Simulation summary

crystal; symmetry; system; theory; remark; result; experiment
monoclinic MgCd3S2Te2; Pm; -; DFT-PBEsol; -; "transverse wave speed cT in a polycrystalline solid 1.708 km s⁻¹; θD from elastic constants 187.1 K"; -
trigonal Ba3SSe2; P-3m1; -; rSCAN; -; volume 35.7 Å3/atom; -
orthorhombic Gd2Mn2Si5Ge; Amm2; -; DFT-HSE06; -; calculated bandgap 0.00 eV; -
rhombohedral ordered In0.5Ga0.5As; R-3m; -; HISS; doubtful; calculated bandgap 0.45 eV; In0.5Ga0.5As (alloy): band gap = 0.8 eV (polycrystal, 100 K, direct, n = 5e16 to 2.5e18 cm-3, photoconductivity)
α-Zn2V2O7; C2/c; ε_[001] = -1%, uniaxial; DFT-r2SCAN; -; calculated Eg (direct) 2.900 eV; -
monoclinic InGa2AlSb2As2; Cm; ε_[001] = -2%, uniaxial; DFT-r2SCAN; -; "energy relative to the unstrained structure 3.170 meV atom⁻¹; uniaxial stress (tension positive) -1.855 GPa"; -
tetragonal LaCuN; P4/nmm; -; AM05; -; volume 16.5 Å3/atom; -
tetragonal Cu2GaBTe4; I-4; ε_[100] = +0.5%, uniaxial; TASK; -; calculated Eg (direct) 1.505 eV; -
Na2TlInF6; R3; +4.5% shear strain between [0001] and [11-20]; DFT-PBEsol; -; static k value 8.3; -
rhombohedral ScAlNAs; R3m; lattice fixed to that of GaAlNAs; rev-vdW-DF2; -; electronic density of states near the Fermi level (within about 0.2 eV) 0.175 states/eV per atom; -
rhombohedral SrHfN2; R-3m; lattice fixed to that of CaHfN2; r2SCANh; -; calculated bandgap 1.11 eV; -
tetragonal TaNiCu2; P4mm; -; DFT-PBEsol; -; incompressibility 193 GPa; -